First-principles data

[unimolecular rate theory on CCSD(T)//PBE0-D3(BJ)] gaseous Pt(PF3)4, partial pressure 10 Pa in 100 Pa of N₂ (remark: the same calculation in ωB97M-V missed its lab check on main-group rates): log10 of an upper bound on the total one-step unimolecular decomposition rate in s⁻¹ (100 °C) = 4.7
[unimolecular rate theory on ωB97M(2)//PBE0-D3(BJ)] gaseous cyclo[C(CO)CHCHCHCH], partial pressure 10 Pa in 100 Pa of N₂ (remark: the same calculation in ωB97M-V missed its lab check on main-group rates; faster routes may be missing; the fastest channel needs a change of spin, so may be far slower): log10 of an upper bound on the total one-step unimolecular decomposition rate in s⁻¹ (100 °C) = -23.7, log10 of an upper bound on the total one-step unimolecular decomposition rate in s⁻¹ (200 °C) = -14.8, log10 of an upper bound on the total one-step unimolecular decomposition rate in s⁻¹ (300 °C) = -9.0, log10 of an upper bound on the total one-step unimolecular decomposition rate in s⁻¹ (400 °C) = -4.9, temperature at which an upper bound on the total one-step unimolecular decomposition rate reaches 0.01 s⁻¹ = 500 °C